alpha-GeSe (Pnma), -1% biaxial strain in the (100) plane by rVV10 → d_max from Ge to its first coordination shell 2.629 Å, ε_⊥ (normal to the (100) plane) 0.479 %
NaMnSn3O8 (No. 8) by PBE+U → total magnetic moment per atom 0.3 Bohr magnetons per atom
BaPbTi2O6 (No. 25) by PBE (remark: doubtful) → directional harmonic mean hole mass ⟨1/m_h*⟩⁻¹ 1.447 m_0
rock salt SiC, +2.4% axial strain in the [111] direction by r2SCAN → near-Fermi-level density of states (DOS, window half-width ≈ 0.2 eV) 0.149 states/eV per atom
BaSn3 (No. 221) by SevenNet-l3i5 (machine-learned potential) (remark: without LO-TO splitting) → highest phonon wavenumber at q = 0 (without LO–TO splitting) 105 cm⁻¹
ordered Ga0.75Al0.25Sb (No. 156) by MACE-MPA-0 (machine-learned potential) → volume 30 Å³ per atom
WMoN2 (Cm) by AM05 → near-Fermi-level density of states (DOS, window half-width ≈ 0.4 eV) 0.398 states/eV per atom
PtPd2Ni3Si3 (No. 38), (010)-plane biaxial strain: -1.6% by PBE → d_max from Si to its first coordination shell 2.567 Å, ε_⊥ (normal to the (010) plane) 2.018 %